First-principles data

Q: What does DFT (r2SCAN) give for Ti replacing Al at the coincidence interface of IrAl(110) with O-terminated α-quartz SiO2(0001) (solute on an Al site 1.0 Å from the interface, one per 1.27 nm², 10:6 cell match, 0° rotation, SiO2 strain 1.4% and -0.6%) (remark: not checked against measurements; an idealized interface, with no sites tried inside the SiO2; the partner has distorted; the host has moments that may be an artifact)?
A: The segregation energy relative to a substitutional site in bulk IrAl (negative = favorable segregation) is -0.92 eV.